DFT results

## fcc Cu(111) / Ti-terminated C49 TiSi2(010) junction, bottom-to-top order, commensurate at 16:7 surface unit cells, ≤0.5% strain, close-packed directions aligned
r2SCAN results
remark: an idealized interface
areal Bader charge density of the bottom Cu: -2.6 e/nm²
net Bader charge per area σ_Bader of the upper TiSi2: 2.6 e/nm²

## bare Cu(111), reaction [C5H7O2]* + Zr(NMe2)4 → NMe2* + [C5H7O2]Zr(NMe2)3* (Zr(NMe2)4 = tetrakis(dimethylamido)zirconium) at a full inhibitor layer of acetylacetone (enol) (bound by Hacac → C5H7O2* + ½ H2; 2.7 per nm²), 1.48 nm² cell, gas at 10 Pa
transition-state theory on r2SCAN+rVV10 results
remark: not checked against measurements; a product has no bond to the surface, and might desorb; from a constrained structure, not a true saddle; the product can fall back, so it assumes a further step that takes 1 s; with estimated vibrations
log10 of the site-normalised net rate (s⁻¹) at 150 °C, parallel reactions not considered: -2.1
log10 of the site-normalised net rate (s⁻¹) at 250 °C, parallel reactions not considered: -2.9
log10 of the site-normalised net rate (s⁻¹) at 350 °C, parallel reactions not considered: -4.1